- MnCoB in P4/mbm, ISPIN = 1: r²SCAN D_calc 8.18 g/cc, cohesive energy per atom 4.77 eV/atom, D(EF) 1.18 per eV per atom
- AgFe2O4 in P-1: r²SCAN D_calc 5.24 g/cc, formation energy with respect to competing phases 96 meV atom⁻¹, cohesive energy per atom 4.53 eV/atom
- CdFeF4 in I4_1/amd: r2SCAN+U D_calc 4.63 g/cc, formation energy with respect to competing phases 135 meV atom⁻¹
- LuFe4Al8 in I4/mmm: GGA-PBE D_calc 5.44 g/cc, formation energy with respect to competing phases -35 meV atom⁻¹, cohesive energy per atom 4.37 eV/atom, D(EF) 0.47 per eV per atom